Calculated properties

crystal	space group	system	theory	remark	result
rhombohedral barium titanate	#160	Cu_Ti, at the chemical-potential limit giving the lowest formation energy, Δμ(Cu) = -0.47 eV, Δμ(Ti) = -8.9 eV (elemental references)	r²SCAN with HSE06 band edges	not checked against measurements	ΔE_f(q = -1) with the Fermi energy at the VBM 2.75 eV; ΔE_f(q = -2) with the Fermi energy at the VBM 4.35 eV; ΔE_f(q = -3) with the Fermi energy at the VBM 7.16 eV; formation energy for E_F in the middle of the band gap 0.39 eV
an O vacancy near the interface of amorphous SiO2 on amorphous InGaZnO4 (model 2)	-	6.4 Å into the amorphous InGaZnO4 from interface 2, at a site bonded to 2 Ga + 1 In + 1 Zn	DFT-HSE06	one site in one model	integrated spin density in charge state +2 0.00 μ_B; shortest Zn–In separation across the vacancy, charge state +2 3.32 angstrom
reaction AlH(N(CH3)2)2* → AlH(N(CH3)2)* + N(CH3)2* on Al/Sc-terminated Al3Sc(111)	-	-	harmonic transition-state theory on rev-vdW-DF2	this method missed its lab check on barriers	lg(k_fwd/s⁻¹) at 200 °C 6.1; lg(k_fwd/s⁻¹) at 300 °C 7.3; lg(k_fwd/s⁻¹) at 400 °C 8.2; log10 k_b (s⁻¹ per site, unit coverages) at 300 °C 8.7; common logarithm of the reaction probability per molecule striking the surface from the gas at 300 °C 0.0
interstitially incorporated Bi in amorphous Si3N4	-	+1 charge state, average over supercells	r²SCAN+rVV10 on r²SCAN geometries	not checked against measurements; a learned potential made the glass; the guest binds to a flaw of the glass in some cells; a lower path may be missing	migration barrier over 10 Å from the lowest-energy site 5.65 eV
gaseous (tert-butylimido)tris(ethylmethylamido)tantalum (Ta(NtBu)(NEtMe)3)	-	Ta atom (bonded to 4 N), in the isolated-molecule limit	r²SCAN ΔSCF on r²SCAN+rVV10 geometries	its lab check passed, but lacked some of these elements; its calibration, in a metal, may not carry over; less sure for a transition metal in a compound	E_B(Ta 4f7/2) (E_vac = 0, calibrated to one experimental line) 28.94 eV
GeSi3	#115	Mo_Si, ordered alloy, Wyckoff 1c, site NN: 4 Si, d_avg = 2.36 Å	DD-RSH-CAM	-	d_NN(Mo–Si) at q = 0 2.43 angstrom; Mo off-site displacement, q = 0 0.06 angstrom; d_NN(Mo–Si) at q = -1 2.39 angstrom; Mo off-site displacement, q = -1 0.06 angstrom
amorphous oxide with a metal composition of In:Ga:Zn = 4:2:3	-	O atom (bonded to 2 In and 2 Ga; 2.90 Å from the defect) at interstitial H (charge +1; as a hydroxyl; nearest metals Zn at 2.2 Å, Zn at 2.6 Å, In at 2.6 Å, In at 2.7 Å and In at 2.8 Å)	DFT-r2SCAN	such values missed their lab check; a learned potential made the glass	NQCC C_Q for ¹⁷O 3.79 MHz; EFG asymmetry parameter η 0.37
gas-phase reaction Y(vinyl)3 → YH(vinyl)2 + C2H2	-	-	ωB97M(2)//PBE0-D3(BJ)	not checked against measurements; the saddle lies below the separated products	enthalpy of activation at 298 K (one step) 148.2 kJ mol⁻¹
transition state of the gas-phase reaction HfCp2Cl2 + SiH(NH2)3 → HfHCp2Cl + SiCl(NH2)3	-	singlet path; second reactant: a molecular model of a hydride on nitride; surface modeled: silicon nitride	ωB97X-D3(BJ)	-	Si···Cl separation in the nascent bond 2.14 angstrom; Mayer bond order of the forming Si-Cl bond 0.90
hydrogenated amorphous carbon (a-C:H) with 36% H (modelled as C96H54)	-	one H2O molecule, at one cell's lowest site, centred 2.15 Å from the nearest atom of the undisturbed glass, closest contact H to C 2.06 Å	r²SCAN on r²SCAN+rVV10 geometries	not checked against measurements; the glass is a bond-switching model; for the intact gas, which may also react with the glass	solution energy (relative to the free gas, negative if bound) -0.21 eV
CH3CH2CHC* → CH3CHCHC* + H* on Mo(110)	-	-	rev-vdW-DF2	this method missed its lab check	E_a from the adsorbed reactant 0.29 eV
Si3N4	P63/m	β-Si3N4-type structure, in tension along [2-1-10], other stresses relaxed	DFT-r2SCAN	-	lateral strain ε_lat parallel to [0001] at 15% axial extension -0.9 %; lateral strain ε_lat parallel to [0001] at 17.5% axial extension -0.9 %; lateral strain ε_lat parallel to [0001] at 20% axial extension -0.9 %; lateral strain ε_lat parallel to [0001] at 21.6% axial extension -1.0 %; lateral strain ε_lat parallel to [0001] at 22.5% axial extension -1.0 %; lateral strain ε_lat parallel to [0001] at 23.1% axial extension -0.7 %
gas-phase dissociative electron attachment e⁻ + MoMeF4 → MoMeF3 + F⁻	-	-	ωB97M-V//ωB97X-D3(BJ)	not checked against measurements	reaction threshold energy from thermochemistry at 0 K 0.72 eV
aqueous acid–base equilibrium [PO(OH)3] ⇌ H⁺ + [PO2(OH)2]⁻	-	-	ωB97M-V/SMD//B3LYP-D4 with 12 explicit outer waters	this method missed its lab check; the method's mean absolute error on like measurements is 1.6 log units	ionisation constant pKa at 25 °C 0.4; ΔG° of reaction at 25 °C 2.3 kJ mol⁻¹
Pca2₁ Hf0.5Zr0.5O2 with 6.25% Y on cation sites, compensated by vacancies on 1.56% of O sites	-	(001) epitaxial film, biaxial strain of 0%, alloy modelled by one Hf15Zr15Y2O63 SQS, spatially uniform switching where the spacer layers turn polar and the polar layers turn into spacers	DFT (LDA)	the same calculation in r2SCAN+rVV10 missed its lab check; real films switch at far lower fields	intrinsic coercive field from the maximum slope of the switching path, forward 9.9 MV/cm; backward intrinsic coercive field (maximum-slope estimate from the switching path) 7.4 MV/cm
amorphous InGaZnO4 of low density (5.53 g/cm³)	-	Ga atom (bonded to 4 O; 3.68 Å from the defect) at an O vacancy holding two H (charge 0; as two H on metals; the missing O was bonded to 2 In, 1 Ga and 1 Zn; nearest metals Ga at 1.7 Å, Zn at 2.1 Å, In at 2.5 Å, In at 2.8 Å and Ga at 2.9 Å)	LAK on r²SCAN geometries	such values missed their lab check; a learned potential made the glass	⁷¹Ga QCC (C_Q) -7.8 MHz
single gas-phase pair of neutral Hf and Pb atoms	-	zero of energy at infinitely separated atoms, lowest electronic state obtained	scalar-relativistic Hartree-Fock	not checked against measurements	V(r = 1 Å) 340.9 eV; V(r = 1.1 Å) 220.5 eV
CH3CCH* → CH2CCH* + H* on the Si-terminated TaSi2(10-12) surface	-	-	r²SCAN+rVV10//rev-vdW-DF2	not checked against measurements; the surface itself rearranges	surface reaction energy ΔE, each adsorbate in its own cell 0.09 eV
SiClCH3* → SiCH3* + Cl* on the Si-terminated CoSi2(111) surface	-	-	harmonic transition-state theory on optB88-vdW//rev-vdW-DF2	the same calculation in rev-vdW-DF2 missed its lab check on barriers	lg(k_fwd/s⁻¹) at 200 °C 4.9; lg(k_fwd/s⁻¹) at 300 °C 6.3; lg(k_fwd/s⁻¹) at 400 °C 7.2; log10 k_b (s⁻¹ per site, unit coverages) at 300 °C 7.8
bond-breaking step BH3* → BH2* + H* on fluorine-precovered iridium (111), 7.8 F nm⁻²	-	1.03 nm² surface supercell	rev-vdW-DF2	this method missed its lab check on clean surfaces' barriers; any barrier to entering the layer is left out; no saddle was found on the path	top of the proposed energy profile, with the gas-phase reactant as the zero of energy -2.60 eV
methylated amorphous SiO2 with 2.8 × 10¹⁴ Si-CH3/cm² and 1.4 × 10¹⁴ OH/cm² (SiOCH model)	-	MoO2Cl2 adsorbed on a full inhibitor layer of (dimethylamino)trimethylsilane (bound by SiMe3(NMe2) + H* → SiC3H9* + C2H7N; 0.7 per nm²), 1.45 nm² surface unit cell	HSE06-D3(BJ)//r²SCAN+rVV10	not checked against measurements; one patch of a glass that a learned potential made; the slab may have a lower form	energy of molecular adsorption, with negative values meaning bound -0.66 eV
Bi5HfLa3	#193	r2SCAN-relaxed structure	r²SCAN + spin-orbit coupling	without dispersion, so weakly bound layers or chains may lie too far apart	mean Fermi velocity v_F 5.68 ×10⁵ m/s
monoclinic hafnium oxide	#14	(H_i + N_i) complex, charge -1, spin 1/2, about C1 symmetry, nucleus: O with 3 Hf at 2.03 to 2.06 Å, 4.36 Å from the atom with the most spin	r²SCAN on HSE06 geometries	this charge is never the stable one; in a test radical the isotropic part was over 25% off the all-electron value	isotropic ¹⁷O HFCC -11.4 MHz; ¹⁷O axial hyperfine parameter b with A∥ = a + 2b -4.33 MHz
single gas-phase pair of neutral Cu and Ta atoms	-	zero of energy at infinitely separated atoms, lowest electronic state obtained	scalar-relativistic r²SCAN	not checked against measurements	V(r = 0.8 Å) 407.2 eV; V(r = 0.9 Å) 237.6 eV
an extra Co atom in organosilicate glass (SiCOH) with one methyl group to each Si	-	mean over cells' lowest sites	PBEsol on r²SCAN geometries	not checked against measurements; the glass is a bond-switching model; this method may prefer other sites	charge-state transition level (+/0) referenced to the VBM 3.17 eV; charge-state transition level (0/-) referenced to the VBM 4.33 eV
AlN(10-10) with every surface Al capped by one NH2 and every surface N by one H	-	reaction N-H* + GaMe3 → N-GaMe2* + CH4 (first ligand exchange), 0.93 nm² surface cell	HSE06-D3(BJ)//r²SCAN+rVV10	r2SCAN+rVV10 missed its lab check on barriers; includes a rearrangement after desorption	effective barrier with desorption included (largest climb from any state to a later one along the reaction path) 1.45 eV
otherwise chlorine-covered silicon (001)-(2×1) surface	-	reaction SiH2Cl2(g) → SiH2Cl* + Cl* (dissociative adsorption) at the two atoms of one dimer (bare Si and bare Si), surface cell area 2.36 nm²	transition-state theory on rev-vdW-DF2//r²SCAN+rVV10	r2SCAN+rVV10 missed its lab check on barriers	log10(k/s⁻¹) from the adsorbed state at 800 °C 11.6; log10(k/s⁻¹) from the adsorbed state at 1000 °C 11.7
amorphous oxide with a metal composition of In:Ga:Zn = 3:1:1	-	Ga atom (bonded to 4 O; 3.21 Å from the defect) at an O vacancy holding one H (charge -1; as H on metal; the missing O was bonded to 2 In and 2 Zn; nearest metals Zn at 2.0 Å, In at 2.3 Å, In at 2.4 Å, Ga at 2.5 Å and Zn at 2.6 Å)	DFT-r2SCAN	such values missed their lab check; a learned potential made the glass; it may ionize in a larger cell; metals trap two of the electrons, and in HSE06 such forms are almost never as stable as charge +1	⁷¹Ga QCC (C_Q) 13.4 MHz; EFG asymmetry parameter η 0.18
bare Ru(0001) surface	-	reaction CoCp(CO)2 → Co(C5H5)(CO)* + CO* (CoCp(CO)2 = dicarbonyl(cyclopentadienyl)cobalt) at a full inhibitor layer of (dimethylamino)trimethylsilane (bound by SiMe3(NMe2) → SiC5H14N* + ½ H2; 1.9 per nm²), 1.57 nm² surface unit cell	r²SCAN+rVV10	not checked against measurements; from a constrained structure, not a true saddle; the inhibitors move aside, over an unknown barrier; the top may be a constrained point on the way into the layer	transition-state energy relative to the separated reactants 0.33 eV
the aqueous cleavage of the Y-O bond of YCl2(H2O)-OY(OH)2(H2O) (a cluster model of Y2O3) by H3PO4	-	3 further explicit waters, etchant at 1 mol/L, a path on which the metal first binds the new group	LC-ωPBE-D3(BJ)/SMD//B3LYP-D4	this method missed its lab check; includes the metal's uptake of water; the metal may hold too few waters; forms with a further bridge, which can be much lower, were left out	Gibbs free energy change from the separated reactants to the product complex at 25 °C -143.5 kJ mol⁻¹
reaction W(CO)4(PF3)(g) → W(CO)4(g) + PF3(g)	-	-	ωB97M-V//ωB97X-D3(BJ)	not checked against measurements	D_0 1.77 eV
an interstitial O2 molecule in amorphous In-Ga-Zn oxide (In:Ga:Zn = 4:1:1)	-	at a site beside a void where it rests at charge 0 as a triplet O2 molecule, with O bonded to no metal, and O bonded to In at 2.59 Å, Fermi level at the conduction band minimum, against O2 gas	DD-PBE0	a learned potential made the glass; not checked against measurements, and a related check on crystals missed; without dispersion; one site in one model	formation energy in charge state 0 0.90 eV; formation energy in charge state -1 -0.19 eV; formation energy in charge state -2 -0.65 eV